Q: What does PBEsol give for TiCoGe (Pnma)?
A: The energy of formation is -0.69 eV per atom.

Q: What does MS2 give for a neutral vacant Pt site (next to 2 Ag, 8 Pt and 2 Zr) in ZrPt6Ag (P4/mmm, tetragonal) (32 atoms per supercell, pure elements as reference) (remark: doubtful: it includes the strain energy of another functional's geometry)?
A: The defect formation energy is 1.98 eV.

Task: estimate the r2SCAN result for Nb on the Ti site in Zr3Ti2Sb3 (P63/mcm, hexagonal) (1 in every 8 substituted).
Answer: substitution energy 0.49 eV

Task: estimate the PBEsol result for FrYO2 (P63/mmc).
Answer: elastic constant C13 34.46 GPa, elastic constant C33 150.9 GPa, elastic constant C44 21.05 GPa, Poisson's ratio (Hill average) 0.291, longitudinal speed of sound in a polycrystal 4.318 km/s and transverse speed of sound in a polycrystal 2.346 km/s

Task: estimate the HISS result for As on the Sb site (next to 3 Ga and 1 In) in InGa3PSb3 (Amm2, orthorhombic) (1 in every 12 substituted).
Answer: computed widest gap near the Fermi level 0.991 eV and computed gap between filled and empty levels 0.991 eV

Task: estimate the r2SCAN result for MgCd2Hg2O5 (C2/m).
Answer: density of states within about 0.4 eV of the Fermi level 0.108 states/eV per atom

Task: estimate the v2-sregTM result for the (100) surface of Sr2PbGe2 (Cmmm) (4.0 Å film).
Answer: work function 3.50 eV

Q: What does HSE06 give for the (11-20) surface of TaV3Ga2C2 (P3m1) (7.4 Å film)?
A: The density of states within about 0.2 eV of the Fermi level is 0.437 states/eV per atom.